Calculated properties

r²SCAN on HSE06 geometries gives the (Li_Al + Hf_Al) complex in AlN (charge 0, spin 1/2, about C1 symmetry, nucleus: N with 4 Al at 1.88 to 1.90 Å, 2.89 Å from the atom with the most spin) (remark: in a test radical the isotropic part was over 25% off the all-electron value) an isotropic ¹⁴N hyperfine coupling a of 4.66 MHz and an axial ¹⁴N hyperfine coupling b (A∥ = a + 2b) of 3.12 MHz.
DD-PBE0 on HSE06 geometries gives the (F_i + Be_Ga) complex in GaN (charge -1, spin 1/2, about Cs symmetry, nucleus: N with 4 Ga at 1.92 to 1.97 Å, 2.75 Å from the atom with the most spin, mean of 2 alike) an isotropic ¹⁴N hyperfine coupling a of 2.75 MHz, an axial ¹⁴N hyperfine coupling b (A∥ = a + 2b) of 1.21 MHz, a quadrupole coupling eQVzz/h of ¹⁴N of -0.67 MHz and a net spin on the atom (in its Voronoi cell) of 0.017 electrons.
PBEsol on HSE06 geometries gives the B_N defect in cubic BN (charge 0, spin 1, about Cs symmetry, nucleus: N with 4 B at 1.55 to 1.58 Å, 2.6 Å from the atom with the most spin, mean of 2 alike) (remark: the ground state is unsure) an isotropic ¹⁴N hyperfine coupling a of 3.06 MHz, an axial ¹⁴N hyperfine coupling b (A∥ = a + 2b) of 1.46 MHz, a quadrupole coupling eQVzz/h of ¹⁴N of -0.24 MHz and a net spin on the atom (in its Voronoi cell) of 0.047 electrons.